1. parallel bilayer of GaSe with its upper layer shifted 5/12 of the cell's long diagonal from AbbA AbbA stacking, under a vertical pressure of 8 GPa, sites lettered from the bottom, anions in capitals, AbbA BccB is at 1/3: r²SCAN+rVV10 (remark: not checked against measurements) energy (enthalpy) relative to AbbA BccB stacking 41.82 meV per unit cell, interlayer spacing between the facing atomic planes 2.682 Å, electrostatic potential step (vacuum above minus below) -40.8 mV
2. amorphous SiO2 with 4.1 F per nm², C atom (bonded to H, C and N; one of 2 alike) of intact adsorbed 1,3-dimethylimidazol-2-ylidene, coverage 0.69 per nm²: r²SCAN on r²SCAN+rVV10 geometries (remark: one small patch, and a learned potential made the glass; the surface is metastable, as it has a lower form) Bader charge of C (ground state) 0.45 e, Bader charge of C (with the core hole, counting its charge) -0.79 e, adsorbate's gain of Bader electrons with the core hole (which overstates the charge transfer) 0.13
3. sapphire (Al2O3), Os_Al center, charge +1, spin 1, about C1 symmetry, nucleus: O with 3 Al at 1.87 to 2.04 Å and 1 Os at 1.94 Å, 1.94 Å from the atom with the most spin: DD-PBE0 on HSE06 geometries (remark: not fully relaxed) isotropic ¹⁷O hyperfine coupling a -4.20 MHz, axial ¹⁷O hyperfine coupling b (A∥ = a + 2b) 5.70 MHz, net spin on the atom (in its Voronoi cell) 0.134 electrons
4. free-standing (001) slab of antipolar orthorhombic (Pbca) ZrO2 with 6 cation layers, indexed with a = 10.1 Å, b = 5.3 Å, c = 5.1 Å, coverage of 2 HF per 53 Å² on each surface: one-shot HSE06 on r²SCAN+rVV10 orbitals and geometries (remark: not checked against measurements; sensitive to the arrangement of H; the k-mesh can miss a band edge) electron affinity (from the bulk band edge, mean of both faces) 2.51 eV
5. rock salt AlN with Mg on 25% of the cation sites and Ge on 25% of the cation sites, stress-free, one quasi-random Al24Mg12Ge12N48 cell: DFT-LDA (remark: the same calculation in r2SCAN+rVV10 missed its lab check) energy relative to the wurtzite phase 245.2 meV per formula unit
6. single Cu atom adsorbed at the B step edge (triangular microfacet) of Zn(0001): transition-state theory on PBEsol with r²SCAN+rVV10's prefactor (remark: the same calculation in r2SCAN+rVV10 missed its lab check on barriers; only a scale, as the barrier is under 3 kT) rate per path of descending the step by a hop (25 °C) 1.4e+11 s⁻¹, rate per path of descending the step by a hop (100 °C) 2.5e+11 s⁻¹, rate per path of descending the step by a hop (250 °C) 4.5e+11 s⁻¹, rate per path of descending the step by a hop (400 °C) 6.3e+11 s⁻¹
7. InP (space group F-43m, #216), ordered alloy with As substituting for 1 of 8 P atoms, neutral In8P7As supercell, space group F-43m, uniaxial tension along [111], all other stress components relaxed: RPBE true tensile stress (at 1% tensile strain) 0.94 GPa, true tensile stress (at 2.5% tensile strain) 2.29 GPa, true tensile stress (at 5% tensile strain) 4.40 GPa, true tensile stress (at 7.5% tensile strain) 6.25 GPa, true tensile stress (at 10% tensile strain) 7.74 GPa, true tensile stress (at 12.5% tensile strain) 8.71 GPa
8. SiHCl3* on Ni/Si-terminated NiSi(111) bearing 0.6 pre-adsorbed 1,4-diisopropyl-1,4-diazabutadiene (iPr-dad) molecules per nm², 1.54 nm² cell, iPr-dad: 1,4-diisopropyl-1,4-diazabutadiene: RPBE//rev-vdW-DF2 (remark: the same calculation in rev-vdW-DF2 missed its lab check on clean surfaces) adsorption energy (negative if bound) 0.16 eV
9. hydroxylated hexagonal La2O3(0001), with 10.0 OH per nm², etch step HCl(g) → Cl (on 2 La) + H (on 1 OH) (HCl splitting its H-Cl bond, starting over La and O), lateral cell size: 1.20 nm²: r²SCAN+rVV10 (remark: the surface has many forms, and lower ones may exist; the surface is metastable, as it has a lower form; charges from the smooth valence density) total Bader charge of the atoms that came from the gas (with the products adsorbed) -0.15 e
10. aqueous cleavage of the B-O bond of [B(OH)F2-OSiH3]⁻ (a cluster model of borosilicate glass) by HF with H3O⁺, +3 explicit H2O, [etchant] = 1 mol/L, preassociated, dissociative: ωB97M-V/SMD//B3LYP-D4 (remark: this method missed its lab check) Gibbs energy barrier at 25 °C (largest rise from the reactants or any minimum reached first) 50.7 kJ/mol, log10 of the Eyring rate per bond in s⁻¹ (25 °C, 1 mol/L of preassociated etchant) 3.9
11. amorphous In-Zn oxide (In:Zn = 5:1), O atom (bonded to 2 In and 2 Zn at 2.01 to 2.11 Å), defect-free, quenched sample 6: r²SCAN (remark: such values missed their lab check; a learned potential made the glass) quadrupole coupling C_Q of ¹⁷O -2.88 MHz, field-gradient asymmetry η 0.89
12. the gas-phase insertion SiH(CH3)3 + GeH2 → CH3GeH2SiH(CH3)CH3: ωB97M-V//ωB97X-D3(BJ) reaction enthalpy at 298 K -143.9 kJ/mol, Gibbs energy of reaction at 100 °C and 1 bar -90.2 kJ/mol, Gibbs energy of reaction at 200 °C and 1 bar -75.2 kJ/mol, Gibbs energy of reaction at 300 °C and 1 bar -60.1 kJ/mol, Gibbs energy of reaction at 400 °C and 1 bar -45.1 kJ/mol
13. gaseous Ga(EtCp)Me, name: (ethylcyclopentadienyl)(methyl)gallium: binary-encounter-Bethe (BEB) theory on G0W0 levels//ωB97X-D3(BJ) (remark: not checked against measurements) total electron-impact ionization cross section at 50 eV 24.0 Å², total electron-impact ionization cross section at 70 eV 25.0 Å², total electron-impact ionization cross section at 100 eV 24.1 Å², total electron-impact ionization cross section at 200 eV 19.1 Å², total electron-impact ionization cross section at 500 eV 11.3 Å², total electron-impact ionization cross section at 1000 eV 6.93 Å²
14. a-GaZnO (Ga:Zn = 1:2), O atom (bonded to 4 Zn; 3.93 Å from the defect) at interstitial H (charge -1; as H on metal; nearest metals Zn at 1.6 Å, Zn at 1.7 Å, Ga at 2.7 Å, Zn at 3.0 Å and Ga at 3.5 Å): LAK on r²SCAN geometries (remark: such values missed their lab check; a learned potential made the glass; usually not the lowest form at this charge; includes a lasting rearrangement of the glass) quadrupole coupling C_Q of ¹⁷O 1.59 MHz
15. Si2Zr (space group Cmcm, #63), fluorine displaced off-center from the silicon lattice site, 4c Si position, closest atom Si at 2.60 Å: r²SCAN (remark: another form may be the real one) relaxation volume (216-site supercell) 4.7 Å³
16. Nb (space group Im-3m, #229), freestanding 1.82-nm-thick (111)-oriented thin film, 19-atomic-layer-thick film: RPBE on rescaled r²SCAN geometries (remark: functionals differ widely on its moments) largest atomic magnetic moment 0.00 μB
17. reaction Co(CO)4* → Co(CO)3* + CO* on Co/Si-terminated CoSi(100) precovered with 2.6 N(CH3)2 per nm², periodic surface cell of 1.17 square nanometres: optB88-vdW//rev-vdW-DF2 (remark: the same calculation in rev-vdW-DF2 missed its lab check on clean surfaces' barriers; the barrier may be too high, as the path starts above the reactants' lowest state; the saddle is mainly another motion than the bond's breaking; the clean surface's value is doubtful) energy of the transition state less that on the clean surface, both relative to the gas 0.47 eV
18. amorphous In2O3, O atom (bonded to 3 In; 3.27 Å from the defect) (the lower in coupling of 2 such) at interstitial H (charge -1; as a hydroxyl; nearest metals In at 2.7 Å, In at 2.8 Å, In at 2.9 Å, In at 3.2 Å and In at 3.7 Å): HSE06 on r²SCAN geometries (remark: such values missed their lab check; a learned potential made the glass; metals trap two of the electrons, and in HSE06 such forms are almost never as stable as charge +1) quadrupole coupling C_Q of ¹⁷O 6.53 MHz
19. NbSi2 (space group P6222, #180), freestanding 1.76-nm-thick (0001)-oriented thin film, 8 atomic layers thick, [10-10] transport direction, T = 300 K: RPBE on rescaled r²SCAN geometries (remark: not checked against measurements) ballistic conductance per width 9.25 G₀/nm, ballistic conductance per cross-sectional area 0.405 ×10¹⁵ S/m², ratio to the bulk's ballistic conductance per area 1.18, ratio to the bulk's conductivity (at the same constant relaxation time) 0.814
20. gas-phase reaction HfCpCl3 + Si(NH2)(OSiH3)3 → Hf(NHSi(OSiH3)3)CpCl2 + HCl, second reactant: a molecular model of an amino group on oxide; surface modeled: silicon oxynitride: ωB97M-V//ωB97X-D3(BJ) (remark: another of the model's groups binds in the highest saddle, which may lie too low) Eckart tunneling factor at the highest transition state (100 °C) 1, Eckart tunneling factor at the highest transition state (200 °C) 1, Eckart tunneling factor at the highest transition state (300 °C) 1, Eckart tunneling factor at the highest transition state (400 °C) 1
21. one Sb interstitial in phosphorus-doped silica glass with one P per eight Si, for q = -1, averaged over cells with only the lowest-energy site of each counted: r²SCAN (remark: this method missed its lab check; the glass is a bond-switching model) distance from Sb to its nearest atom 2.07 Å
22. O vacancy in the interfacial region of orthorhombic HfO2(100) on amorphous SiO2, 3.3 Å into the amorphous SiO2 from interface 2, at a site bonded to 2 Si, Fermi level at the VBM of orthorhombic HfO2, against O2 molecules: r²SCAN (remark: one site in one model; not checked against measurements) formation energy (charge +2) 4.20 eV, formation energy (charge +1) 5.44 eV, formation energy (charge 0) 5.58 eV
23. c-BN, B_i center, spin-polarized, total moment 1 μB at charge state +2 and 0 μB at charge state +1: HSE (remark: one charge is never the lowest (negative U)) transition level above valence band (+2/+1) 1.19 eV, transition level below conduction band (+2/+1) 4.60 eV
24. slab model of the monoclinic ZrO2 (111) surface (P21/c, free-standing, 6 cation layers), bare film, 1 Zr replaced by Ge per 49 Å², dopants one cation layer below the surface: one-shot HSE06 on r²SCAN+rVV10 orbitals and geometries (remark: not checked against measurements; the k-mesh can miss a band edge) ionisation energy (face near the dopants) 7.84 eV, ionisation energy (far face) 7.71 eV, electron affinity (face near the dopants) 2.60 eV, electron affinity (far face) 2.47 eV, calculated band gap (counting any surface states) 5.24 eV